DFT results

We ran GGA-PBEsol on Cr4 Lu1 Sc1 Si4 (space group #123) and found that its magnetic moment is 0.00 μB per atom.
When LaVP2 (space group F-43m) is calculated with r²SCAN+rVV10, the magnetic moment is 0.00 μB per atom.
We ran r2SCAN meta-GGA on Al1 Fe1 Ga1 (space group #107) and found that its magnetic moment is 0.00 μB per atom.
When ThCo2Si2 (space group I4/mmm) is calculated with r2SCAN meta-GGA, the magnetic moment is 0.29 μB per atom.
We ran r²SCAN+rVV10 on Mg3TeO6 (space group R3) and found that its magnetic moment is 0.00 μB per atom.
When F6 Sb1 Sc1 (space group #9) is calculated with r²SCAN+rVV10, the magnetic moment is 0.00 μB per atom.
When Ga2 O3 Sn2 (space group #11) is calculated with r²SCAN+rVV10, the magnetic moment is 0.00 μB per atom.
When Si1 Ti2 Zn3 (space group #99) is calculated with r2SCAN meta-GGA, the magnetic moment is 0.00 μB per atom.
When SnSb2Se3S (space group Pm) is calculated with r²SCAN+rVV10, the magnetic moment is 0.00 μB per atom.
When Fe1 P1 Zr1 (space group #62) is calculated with r2SCAN meta-GGA, the magnetic moment is 0.00 μB per atom.
When Cr1 Pd1 Se3 (space group #10) is calculated with HSE06+D3 (remark: the magnetic order is undecided), the magnetic moment is 0.60 μB per atom.
When O2 Sr1 Ti1 (space group #12) is calculated with r²SCAN+U, the magnetic moment is 0.02 μB per atom.
When Cu1 Fe1 Ge1 (space group #57) is calculated with r2SCAN meta-GGA, the magnetic moment is 0.00 μB per atom.
When O1 Zr3 (space group #52) is calculated with r2SCAN meta-GGA, the magnetic moment is 0.00 μB per atom.
We ran r2SCAN meta-GGA on N1 Sc3 (space group #160) and found that its magnetic moment is 0.00 μB per atom.
We ran r²SCAN+rVV10 on Bi1 S3 Sb1 (space group #160) and found that its magnetic moment is 0.00 μB per atom.
When Rh3SbTe5 (space group Pmn21) is calculated with r²SCAN+rVV10, the magnetic moment is 0.00 μB per atom.
We ran r²SCAN+U+rVV10 on Bi2 Fe1 O5 (space group #4) (remark: the magnetic order is undecided) and found that its magnetic moment is 0.17 μB per atom.
We ran r2SCAN meta-GGA on O5 Pr2 Ru1 (space group #85) (remark: 4f moments left out) and found that its magnetic moment is 0.00 μB per atom.
We ran r2SCAN meta-GGA on Al2 C2 Cr3 Li1 O12 (space group #148) (remark: the magnetic order is undecided) and found that its magnetic moment is 0.15 μB per atom.
We ran SCAN on MgB4 (magnesium tetraboride) (space group #62) and found that its magnetic moment is 0.00 μB per atom.
We ran r2SCAN meta-GGA on Cr1 Si3 (space group #12) and found that its magnetic moment is 0.00 μB per atom.
When GeS3 (space group Pnma) is calculated with r²SCAN+rVV10, the magnetic moment is 0.00 μB per atom.
We ran r2SCAN meta-GGA on Ga1 N5 Si3 (space group #33) and found that its magnetic moment is 0.00 μB per atom.